silver cobalt fluoride AgCoF5 [#12]
functional: r2SCAN+U shifted to the HSE06 gap
static refractive index n(0): 1.78
electronic dielectric constant: 3.18
refractive index at a wavelength of 589 nm: 1.88
zero-frequency electronic birefringence Δn(0): 0.439
birefringence value (Δn) at λ = 589 nm: 0.547
Vd: 9.6